Calculated properties

When the aqueous conversion of [InF3(OH)(H2O)2]⁻ (octahedral, singlet) to [InF3(OH)]⁻ (tetrahedral, singlet) (stoichiometry completed with H₂O(l)) is calculated with ωB97M-V/SMD//B3LYP-D4 with no outer waters (remark: not checked against measurements), the standard Gibbs energy difference (products − reactants) at 25 °C is 7.6 kJ mol⁻¹. We ran r2SCAN-D4/SMD//B3LYP-D4 with no outer waters on the aqueous conversion of [Ga(HO2)2(H2O)4]⁺ (octahedral, singlet, ligand bound by 2 O, protonated at O ×2) to [Ga(HO2)2(H2O)3]⁺ (trigonal bipyramidal, singlet, ligand bound by 2 O, protonated at O ×2) (balanced by liquid water; ligand, in any protonation state: peroxide) (remark: not checked against measurements) and found that its standard Gibbs energy difference (products − reactants) at 25 °C is 18.8 kJ mol⁻¹.